DFT results

Calculations on the etch step (*O)SiF3 + CF3(g) → *O• + SiF3(CF3)(g) (CF3• breaking the last Si-O back bond, from the Si side; once the site has reacted with 2 HF) on α-cristobalite SiO2(101) surface with a coverage of 4.9 F/nm² (1.63 nm² surface cell) with transition-state theory on RPBE//r2SCAN+rVV10 (remark: r2SCAN+rVV10 missed its lab check on barriers; a lower path may exist; semilocal DFT tends to lower or remove radicals' barriers) yield a log10 of the rate of passage through the TS in s⁻¹ per free site from the gas-phase reactant at 1 Torr and 25 °C of -38.8, a log10 of the rate of passage through the TS in s⁻¹ per free site from the gas-phase reactant at 1 Torr and 250 °C of -21.5 and a log10 of the rate of passage through the TS in s⁻¹ per free site from the gas-phase reactant at 1 Torr and 600 °C of -12.0.

With transition-state theory on ωB97M-V//r2SCAN+rVV10, we obtain for the reaction SiH2Br2(g) → SiH2Br* + Br* (dissociative adsorption) at neighbouring atoms of two dimers in one row (bare Si and bare Si) on 2×1-reconstructed Si(001), otherwise H-terminated (2.36 nm² surface cell) (remark: r2SCAN+rVV10 missed its lab check on barriers; a barrierless path may exist) a log rate (base 10, s⁻¹ per free site) with the gas at 1 Torr as the initial state, at 800 °C of 4.0 and a log rate (base 10, s⁻¹ per free site) with the gas at 1 Torr as the initial state, at 1000 °C of 3.6.

With transition-state theory on HSE06-D3(BJ)//r2SCAN+rVV10, we obtain for the reaction SiCl4(g) → SiCl3* + Cl* (dissociative adsorption) at the two atoms of one dimer (bare Ge and bare Ge) on 2×1-reconstructed Ge(001), otherwise Cl-terminated (2.56 nm² surface cell) (remark: r2SCAN+rVV10 missed its lab check on barriers) a log rate (base 10, s⁻¹ per free site) with the gas at 1 Torr as the initial state, at 300 °C of -0.6, a log rate (base 10, s⁻¹ per free site) with the gas at 1 Torr as the initial state, at 400 °C of -0.3, a log rate (base 10, s⁻¹ per free site) with the gas at 1 Torr as the initial state, at 500 °C of -0.1, a lg(k/s⁻¹), adsorbed state → TS, at 300 °C of 4.2, a lg(k/s⁻¹), adsorbed state → TS, at 400 °C of 5.3 and a lg(k/s⁻¹), adsorbed state → TS, at 500 °C of 6.2.